Σ9 (221)[1-10] symmetric tilt grain boundary in fluorite CoSi2 with Al at the Si site, solute coverage 0.79 atoms/nm² by r²SCAN (remark: not checked against measurements) -> segregation energy from the same sort of site in bulk CoSi2 (negative if bound) at the most stable site -0.39 eV